DFT results

- ligand substitution [Mn(H₂O)₆]²⁺ + HPO₄²⁻ ⇄ [Mn(HPO₄)(H₂O)₅]⁰ + H₂O in aqueous medium, ligand, in any protonation state: phosphate: ωB97M-V/SMD//B3LYP-D4 with 12 explicit outer waters (remark: this method missed its lab check; the method's mean absolute error on like measurements is 1.8 log units) log K for binding at 25 °C 3.9, standard reaction free energy ΔG° at 25 °C -22.0 kJ/mol
- gaseous RhCp2, name: bis(cyclopentadienyl)rhodium: ωB97M-V//ωB97X-D3(BJ) spin degeneracy of the electronic ground state 2
- the reaction cyclo[C(CH2CH3)(O)CHCHCHCH]* → CH3CH2C(O)CHCHCHCH* on Ir(111): harmonic transition-state theory on RPBE//rev-vdW-DF2 base-10 logarithm of the forward reaction rate constant in s⁻¹ at 200 °C 6.0, base-10 logarithm of the forward reaction rate constant in s⁻¹ at 300 °C 7.4, base-10 logarithm of the forward reaction rate constant in s⁻¹ at 400 °C 8.3, decadic logarithm of the backward rate coefficient in s⁻¹ at 300 °C 4.7
- N-decorated O vacancy near the interface of amorphous SiO₂ on amorphous InGaZnO₄ (interface model 2), 0.5 Å into the amorphous InGaZnO4 from interface 1: TASK (remark: one site in one model; shallow levels aren't counted; a charge that is stable in HSE06 wasn't tried in r2SCAN) equilibrium trap charge state with EF at Ev of a-InGaZnO₄ 0.00 e, stable charge state at the CBM of amorphous InGaZnO₄ -1 e
- α-cristobalite SiO2(101) with 4.9 single silanols per nm², reaction O-GaEt2* + NH3 → O-GaEt(NH2)* + C2H6 (co-reactant's ligand exchange; following O-H* + GaEt3 → O-GaEt2* + C2H6; the grafted Ga is bonded to one O and one OH of the surface), 1.63 nm² cell: transition-state theory on RPBE//r²SCAN+rVV10 (remark: r2SCAN+rVV10 missed its lab check on barriers) lg(r/s⁻¹) per free surface site, gas → TS, 1 Torr, 200 °C -4.6, lg(r/s⁻¹) per free surface site, gas → TS, 1 Torr, 300 °C -3.5, lg(r/s⁻¹) per free surface site, gas → TS, 1 Torr, 400 °C -2.7, log10(k/s⁻¹) from the adsorbed state at 100 °C -4.7, log10(k/s⁻¹) from the adsorbed state at 200 °C -1.2, log10(k/s⁻¹) from the adsorbed state at 300 °C 1.1
- LuRhSn [P-62m], r2SCAN structure: PBEsol + Boltzmann transport with a constant mean free path (remark: not checked against measurements) transverse orbital magnetoresistance Δρ/ρ at Bλ = 100 T nm (averaged over three axes) 1.3 %, transverse orbital magnetoresistance Δρ/ρ at Bλ = 1000 T nm (averaged over three axes) 30 %, longitudinal orbital magnetoresistance Δρ/ρ at Bℓ = 100 T nm, averaged over three axes 0.52 %, longitudinal orbital magnetoresistance Δρ/ρ at Bℓ = 1000 T nm, averaged over three axes 10 %
- CuAu-I ordered In₀.₅Ga₀.₅As [P-4m2], native arsenic interstitial, an ordered alloy, in its lowest form at each charge: r2SCAN (remark: not checked against measurements) relaxation volume ΔV_rel of the +1 charge state, Fermi energy at the valence band edge 32.2 Å3, relaxation volume at charge +1, Fermi level at the bottom of the conduction band 47.6 Å3, rate of change of the formation energy with equibiaxial tensile strain in (001), charge +1, Fermi level at the top of the valence band -251 meV/%, minimum strain derivative of the defect formation energy over orientations, uniaxial tension along [100] of the tetragonal cell, charge state +1, Fermi level at the VBM -139 meV/%, max ∂E_form/∂ε for uniaxial stress along tetragonal [100], tension positive, maximum taken over orientations, charge state q = +1, εF = VBM -108 meV/%
- amorphous InGaZnO4, O atom (neighbours Ga at 1.89 Å (which has 4 O), Zn at 2.11 Å (5 O), In at 2.15 Å (5 O), In at 2.54 Å (6 O); 2.41 Å from the defect) at interstitial H (charge -1; as H on metal; nearest metals Zn at 1.8 Å, Ga at 1.8 Å, In at 2.1 Å, In at 2.7 Å and Zn at 3.1 Å): HSE06 ΔSCF on r²SCAN geometries (remark: not checked against measurements; a learned potential made the glass; usually not the lowest form at this charge; without the cell's charged background, about 0.2 eV higher per unit of positive charge) XPS chemical shift ΔEb of the O 1s level relative to its mean in the defect-free film -0.79 eV
- amorphous Al₂O₃ bearing 7.2 fluorine atoms per square nanometer, N atom (bonded to 2 C, and to Al of the surface) of intact adsorbed pyridine, coverage 0.90 per nm²: r²SCAN ΔSCF on r²SCAN+rVV10 geometries (remark: its lab check passed, but had no case like this; one small patch, and a learned potential made the glass; the surface is metastable, as it has a lower form) N 1s XPS binding energy referred to the vacuum level of the surface before adsorption and calibrated to a single measured peak 406.74 eV
- gaseous NbO2F⁻, doublet, anion of: fluorodioxoniobium: ωB97X-D3(BJ) Nb–O interatomic distance (central atom to ligand) 1.748 angstrom, Nb-F internuclear distance 1.959 angstrom, F–Nb–O interatomic angle 117 °, angle O-Nb-O 112 °
- amorphous multicomponent oxide with In, Ga and Zn cations in a mole ratio of 1:3:2, O atom (bonded to 1 Ga and 2 Zn; to 2 Ga and 2 Zn without the defect; 2.86 Å from the defect) at an O vacancy (charge +2; the missing O was bonded to 3 Ga; nearest metals Ga at 1.7 Å, Ga at 1.9 Å, Zn at 3.1 Å, Zn at 3.3 Å and Ga at 3.4 Å): HSE06 on r²SCAN geometries (remark: such values missed their lab check; a learned potential made the glass; includes a lasting rearrangement of the glass) ¹⁷O NMR quadrupolar coupling parameter C_Q 4.66 MHz
- Sc-doped layered hexagonal AlN (8.33% of cation sites, layers held flat), clamped to the wurtzite phase's (0001) plane at +3% biaxial strain, one quasi-random Al44Sc4N48 cell: PBEsol (remark: not checked against measurements) a-axis lattice constant 3.245 angstrom, unit-cell parameter c 4.278 angstrom
- [RuF₆]²⁻ dianion in the aqueous phase, octahedral, triplet: B3LYP-D4/C-PCM with 12 explicit outer waters mean distance from ruthenium to the coordinated fluorine atoms 1.938 angstrom, number of H-bonds donated to outer-shell waters 0.00, hydrogen-bond number NHB (donor: outer waters, acceptor: solute) 6
- orthorhombic NiSi [Pnma], S bound to the Si vacancy, S next to 6 Ni and 2 Si: r2SCAN q_Bader(S) -0.62 e, S Bader volume 14.7 Å3
- clean Ru(0001), reaction [C5H7O2]* + Ru(tmm)(CO)3 → [C5H7O2]Ru(tmm)(CO)2* + CO (Ru(tmm)(CO)3 = tricarbonyl(trimethylenemethane)ruthenium) at a full inhibitor layer of acetylacetone (enol) (bound by Hacac → C5H7O2* + ½ H2; 2.5 per nm²), 1.57 nm² cell, gas at 10 Pa: transition-state theory on optB88-vdW//r²SCAN+rVV10 (remark: not checked against measurements; with estimated vibrations) log10 of net reaction events per site per second at 150 °C, disregarding competing reactions -11.3, log10 of net reaction events per site per second at 250 °C, disregarding competing reactions -9.4, log10 of net reaction events per site per second at 350 °C, disregarding competing reactions -8.0
- 4H-SiC, carbon divacancy, 4H polytype, charge +1, spin 1/2, on the hexagonal site of C and the quasi-cubic site of C, about Cs symmetry, nucleus: Si with 4 C at 1.88 to 1.90 Å, 3.05 Å from the atom with the most spin, mean of 2 alike: HSE06 spin density integrated over the atom's Voronoi cell 0.015 electrons, Ns↑ − Ns↓ in the atom's PAW sphere 0.002 electrons, local p-channel spin population (PAW-sphere projection) 0.006 electrons, d contribution to the site's PAW-sphere spin magnetisation 0.003 electrons
- gaseous SiH(OEt)3⁺, doublet, cation of: triethoxysilane: ωB97X-D3(BJ) zero point energy (ZPE) 6.042 eV
- reaction SiFBrI₂(g) → SiFI₂(g) + Br(g): PBE0-D3(BJ)//ωB97X-D3(BJ) (remark: not checked against measurements) bond dissociation energy at 0 K 3.72 eV
- hexagonal NbSi₂ [P6₂22], antisite mixing between the sublattices, long-range order parameter 0.90, where 1 is ordered and 0 random: PBEsol mass per unit volume 5.65 g/cm3, (V − V_perfect)/V_perfect at equal number of lattice sites (uncertainty ≥ 0.5 pp) 1.2 %
- aqueous conversion of [RuO(HO2)(O2)(OH)(H2O)] (trigonal bipyramidal, triplet, ligand bound by 2 O, protonated at O) to [RuO(O2)2(H2O)3] (octahedral, triplet, ligand bound by 2 O), balanced by liquid water; ligand, in any protonation state: peroxide: ωB97M-V/SMD//B3LYP-D4 with no outer waters (remark: not checked against measurements; a ligand is largely a radical, so the oxidation state is only formal) standard Gibbs free energy change at 25 °C 25.9 kJ/mol
- amorphous multicomponent oxide with In, Ga and Zn cations in a mole ratio of 2:1:2, metal atom (of those within 4 Å) whose 1s level changes most at interstitial H (charge +1): HSE06 ΔSCF on r²SCAN geometries (remark: not checked against measurements; a learned potential made the glass; without the cell's charged background, about 0.2 eV higher per unit of positive charge; some sites include a lasting rearrangement of the glass) ΔEB(In 3d) relative to the In average in the defect-free film (mean of 6 sites where the atom is In) 0.24 eV, ΔEB(In 3d) relative to the In average in the defect-free film (minimum of 6 In sites) -0.10 eV, maximum ΔEB(In 3d) over 6 In-occupied sites, referenced to the mean for In in the defect-free film 0.43 eV, average In 3d binding energy shift of the 3 In atoms coordinated by 5 O, with respect to the In average in the defect-free film 0.37 eV, average In 3d binding energy shift of the 3 In atoms coordinated by 6 O, with respect to the In average in the defect-free film 0.11 eV
- 180° domain wall on the (100) plane in tetragonal PbTiO₃: PBEsol (remark: not checked against measurements) γDW 231.9 mJ/m², energy barrier for domain-wall motion by one step, per unit area 192.4 mJ/m², polarization difference across the domain wall 204.2 μC cm⁻²
- the reaction Ta((CH3)3CN)(N(CH3)2)2(NH)* → Ta((CH3)3CN)(N(CH3)2)2* + NH* on N-terminated ε-TaN(10-11): harmonic transition-state theory on r²SCAN+rVV10//rev-vdW-DF2 (remark: the same calculation in rev-vdW-DF2 missed its lab check on barriers) base-10 logarithm of the forward reaction rate constant in s⁻¹ at 200 °C 4.3, base-10 logarithm of the forward reaction rate constant in s⁻¹ at 300 °C 5.6, base-10 logarithm of the forward reaction rate constant in s⁻¹ at 400 °C 6.5, base-10 logarithm of the per-site reverse rate constant in s⁻¹ at 300 °C and unit coverages -4.8
- monoclinic (P21/c) HfO2 with Al on 12.5% of the cation sites, Si on 6.25% of the cation sites and compensating vacancies on 3.12% of the O sites, stress-free, one quasi-random Hf26Al4Si2O62 cell: r²SCAN+rVV10 mean static relative permittivity at constant strain 16.8, lowest eigenvalue of the clamped static dielectric tensor 14.9, intermediate principal value of the clamped static dielectric tensor 17.2, maximum principal value of the clamped static dielectric tensor (constant strain) 18.3
- monoclinic ZrO₂, native oxygen interstitial complexed with a hydrogen interstitial, charge 0, spin 1/2, about C1 symmetry, nucleus: Zr with 8 O at 2.06 to 2.36 Å, 4.26 Å from the atom with the most spin: DD-PBE0 on HSE06 geometries (remark: this charge is never the stable one) ⁹¹Zr quadrupole coupling constant CQ -29.3 MHz, spin density integrated over the atom's Voronoi cell 0.009 electrons
- Si₂Ge≡Si• centre near the HfO₂/SiO₂/Si₀.₇₅Ge₀.₂₅(001) interface, Si₀.₇₅Ge₀.₂₅ pseudomorphically strained to Si, 0.4 Å into the Si0.75Ge0.25 from interface 1, the upper (001) face of Si0.75Ge0.25 against SiO2, total charge 0, reaction: Si-H → bare Si + H in a nearby bond: HSE06 (remark: one path at one site in one model; the products have a lower arrangement; this method missed its lab check) activation energy for the reverse reaction, Ea,r 0.64 eV, EFS − EIS 1.90 eV
- gaseous Mo(acac)2, name: bis(acetylacetonato)molybdenum: ωB97X-D3(BJ) zero point energy (ZPE) 6.178 eV
- diamond (C), interstitial germanium diffusion, path: the lowest for long-range travel, charge +2: PBEsol (remark: a rival form or path lies close; the same calculation in r2SCAN missed its lab check) lowest principal value of the migration dipole tensor, P_saddle − ⟨P_ground⟩ with the ground state averaged over its orientations (positive when it dilates the lattice) -35.0 eV, intermediate principal value of the saddle-point elastic dipole tensor relative to the orientation-averaged ground state (positive = expansive) -2.1 eV, highest principal value of the activation elastic dipole tensor (saddle point minus orientation-averaged ground state, positive for expansion) 32.7 eV
- gas-phase dissociative ionization e⁻ + Si(vinyl)Cl3 → SiCl3⁺ + C2H3 + 2 e⁻: B2GP-PLYP-D3(BJ)//ωB97X-D3(BJ) (remark: not checked against measurements) reaction threshold energy from thermochemistry at 0 K 12.11 eV
- O adatom on freestanding monolayer 1T-SnSe₂: HSE06 (remark: the same atoms are lower as another defect; such sites, shapes and spins missed their lab check) QB(O) at q = +1 -1.06 e, total magnetic moment (spin only) in charge state 0 0.0 Bohr magnetons, nearest-neighbour O–Se distance in charge state 0 1.73 angstrom, h_O above the outer atomic plane (q = 0) 0.20 angstrom, QB(O) at q = 0 -1.11 e
- wurtzite AlN [P6₃mc], nitrogen–aluminum divacancy, in its lowest form at each charge: r2SCAN (remark: not checked against measurements) acceptor level (0/1-) above Ev 1.67 eV, pressure dependence of the (0/-1) level above EV, d(ET − EV)/dP -24 meV/GPa, pressure dependence of the (0/-1) level depth below EC, d(EC − ET)/dP 67 meV/GPa
- Hf₀.₅Zr₀.₅O₂:La (Pca2₁, 6.25% cation-site substitution, 1.56% of O sites vacant for charge balance), (111) film at +2% biaxial strain, one quasi-random Hf15Zr15La2O63 cell, uniform polarization reversal through the tetragonal structure: HSE06 on r²SCAN+rVV10 geometries (remark: not checked against measurements; the tetragonal structure is distorted) transition-state energy for polarization switching, relative to the initial polar state 40.2 meV per formula unit